First-principles data

aqueous oxidation of the Si-H bond of SiH(SiH3)2-H (a cluster model of silicon) by H2O2 with HCl, 3 further explicit waters, etchant at 1 mol/L, its parts already together, one-step oxidation by LC-ωPBE-D3(BJ)/SMD//B3LYP-D4 (remark: this method missed its lab check; the change with temperature is unreliable) → log10 of the Eyring rate per bond in s⁻¹ (80 °C, 1 mol/L of preassociated etchant) -12.3
the reaction AlH2(iPr-amd)* → AlH(iPr-amd)* + H* on Co(0001), iPr-amd: N,N'-diisopropylacetamidinate by optB88-vdW//rev-vdW-DF2 (remark: this method puts whole depositions too far uphill) → reaction energy (each species adsorbed separately) 0.17 eV
pristine Mo(110) compared with an amorphous Si₃N₄ surface carrying 4.3 NH₂ and 4.3 NH groups per nm², initial uptake of MoCl5 after the inhibitor aniline (100 Pa; a full layer wherever it stays), precursor at 10 Pa by transition-state theory on r2SCAN+rVV10 (no better than guessing on published processes) (remark: this method missed its lab check on sticking probabilities; first steps on ideal surfaces, not a film's selectivity; one patch of a glass that a learned potential made; the slab has a lower form; this approach missed its lab check on selectivity; uptake on Si3N4 may be too high) → log10 of the uptake rate on Mo(110) over that on Si3N4 (250 °C) 0.0
w-GaN:Nd with Nd at 33.3% of cation sites, stress-free, one quasi-random Ga32Nd16N48 cell by r2SCAN+rVV10 → effective coordination number of Ga 3.9, mean bond length of Ga 1.978 Å, effective coordination number of Nd 4.0, mean bond length of Nd 2.322 Å, effective coordination number of N 3.3, mean bond length of N 2.023 Å
reaction SiH₄* + F* → SiH₃* + HF* on Mo(110) precovered with 10.7 F per nm², 1.12 nm² cell by harmonic transition-state theory on r2SCAN+rVV10//rev-vdW-DF2 (remark: the same calculation in rev-vdW-DF2 missed its lab check on clean surfaces' barriers; the layer rearranges into a higher form than its reference, and a lower one may exist; an adsorbed state may be short-lived; it may split as it lands; the layer has a lower arrangement that the search missed; the barrier may be too high, as the path starts above the reactants' lowest state; only an estimate, as no saddle converged) → log10 of the forward rate constant in s⁻¹ (200 °C, per site at unit coverages) -8.2, log10 of the forward rate constant in s⁻¹ (300 °C, per site at unit coverages) -4.5, log10 of the forward rate constant in s⁻¹ (400 °C, per site at unit coverages) -1.9
non-crystalline In-Ga oxide of metal composition In:Ga = 3:1, In atom (bonded to 6 O; 3.73 Å from the defect) at an O vacancy holding one H (charge -1; as H on metal; the missing O was bonded to 2 In and 2 Ga; nearest metals Ga at 2.0 Å, In at 2.2 Å, In at 2.4 Å, Ga at 2.5 Å and Ga at 3.3 Å) by LAK on r2SCAN geometries (remark: such values missed their lab check, which had only other elements; a learned potential made the glass; it may ionize in a larger cell; metals trap two of the electrons, and in HSE06 such forms are almost never as stable as charge +1; includes a lasting rearrangement of the glass) → quadrupole coupling C_Q of ¹¹⁵In -97 MHz
low-density a-InGaZnO₄ model with ρ = 4.75 g·cm⁻³, O atom (neighbours Ga at 1.83 Å (which has 4 O), Zn at 2.03 Å (4 O), In at 2.08 Å (4 O); 2.61 Å from the defect) at interstitial H (charge -1; as H on metal; nearest metals Zn at 1.7 Å, In at 2.1 Å, Zn at 2.9 Å, In at 2.9 Å and Ga at 3.3 Å) by HSE06 on r2SCAN geometries (remark: such values missed their lab check; a learned potential made the glass; usually not the lowest form at this charge) → quadrupole coupling C_Q of ¹⁷O 5.43 MHz, field-gradient asymmetry η 0.37
amorphous 1:3:2 indium-gallium-zinc oxide, In atom (bonded to 6 O; 3.89 Å from the defect) at an O vacancy (charge 0; the missing O was bonded to 1 Ga and 3 Zn; nearest metals Zn at 1.4 Å, Ga at 1.6 Å, Zn at 2.0 Å, Zn at 2.0 Å and Ga at 3.1 Å) by HSE06 on r2SCAN geometries (remark: such values missed their lab check, which had only other elements; a learned potential made the glass; the sign means little, as η is near 1) → quadrupole coupling C_Q of ¹¹⁵In 263 MHz
a free-standing (101) film of 6 cation layers cut from rutile (P42/mnm) TiO2, 2×1 cell, with 5 HF taken up on each face per 50 Å² cell by r2SCAN+rVV10 (remark: not checked against measurements) → effective coordination number in cation layer 1 (counted from the surface, mean of both faces) 5.5, effective coordination number in cation layer 2 (counted from the surface, mean of both faces) 5.9, effective coordination number in cation layer 3 (counted from the surface, mean of both faces) 5.9
SiO₂/4H-SiC (polar faces, model 4), C atom (bonded to 1 F at 1.39 Å and 3 C at 1.63 Å; bonded to the added F; 0.9 Å into the 4H-SiC from the interface at the Si face (0001) of 4H-SiC) at a C dangling bond (backed by three C, a C on a Si site of the top layer) with added F (charge 0; 0.2 Å into the 4H-SiC from the interface at the Si face (0001) of 4H-SiC) in a stack by r2SCAN ΔSCF on HSE06 geometries (remark: atoms' shifts narrowly missed their lab check; one small model of the interface) → core-level C 1s binding-energy shift (relative to the same atom without the defect) 2.11 eV
missing O atom near the interface of a SiO₂ film on Si(111), 2.5 Å into the amorphous SiO2 from interface 2, at a site bonded to 2 Si, Fermi level at the VBM of Si, against O2 molecules by HSE06 (remark: one site in one model; not checked against measurements) → formation energy (charge +2) 6.69 eV, formation energy (charge 0) 4.94 eV
non-crystalline In-Zn oxide of metal composition In:Zn = 5:1, O atom (bonded to 3 In and 1 Zn; 2.71 Å from the defect) at an O vacancy holding one H (charge -1; as H on metal; the missing O was bonded to 3 In; nearest metals In at 1.9 Å, In at 2.0 Å, In at 2.4 Å, In at 2.7 Å and Zn at 4.0 Å) by r2SCAN (remark: such values missed their lab check; a learned potential made the glass; the structure isn't a minimum in HSE06; it may ionize in a larger cell; metals trap two of the electrons, and in HSE06 such forms are almost never as stable as charge +1) → quadrupole coupling C_Q of ¹⁷O 3.75 MHz, field-gradient asymmetry η 0.54
Si2ON2 (Cmc21), Mg on Si's site by DD-RSH-CAM (remark: this charge state isn't settled) → distance from the Mg atom to its nearest neighbour, O (charge -1) 1.80 Å, displacement of the Mg atom from the lattice site (charge -1) 0.27 Å, distance from the Mg atom to its nearest neighbour, O (charge -2) 1.82 Å, displacement of the Mg atom from the lattice site (charge -2) 0.15 Å
the gas-phase reaction LaF → La + F by ωB97M(2)//PBE0-D3(BJ) (remark: not checked against measurements; spin-orbit coupling is treated only roughly; a ground state's spin is unsure) → bond dissociation enthalpy at 298 K 651.5 kJ/mol
electron-impact dissociative attachment of TaO₂ gas forming TaO and O⁻ by r2SCAN-D4//ωB97X-D3(BJ) (remark: not checked against measurements) → thermochemical threshold energy at 0 K 5.62 eV
amorphous In-Ga-Zn oxide (In:Ga:Zn = 1:1:4), O atom (bonded to 1 In, 1 Ga and 1 Zn; 2.38 Å from the defect) at an O vacancy (charge 0; the missing O was bonded to 1 In, 1 Ga and 1 Zn; nearest metals Ga at 1.4 Å, Zn at 1.5 Å, In at 2.8 Å, Ga at 3.3 Å and Zn at 3.5 Å) by HSE06 on r2SCAN geometries (remark: such values missed their lab check; a learned potential made the glass) → quadrupole coupling C_Q of ¹⁷O 3.79 MHz